Simulation summary

| Compound | Case | Theory | Remark | Core-level C 1s binding-energy shift (relative to C bonded to 2 C in gaseous hexyne) [eV] |
|---|---|---|---|---|
| α-cristobalite SiO2(101) with 4.9 single silanols per nm² | C atom (in a molecule with no bond to the surface; bonded to 2 C; one of 2 alike) of intact adsorbed 3-hexyne, coverage 0.61 per nm² | PBEsol ΔSCF on r²SCAN+rVV10 geometries | not checked against measurements | 0.09 |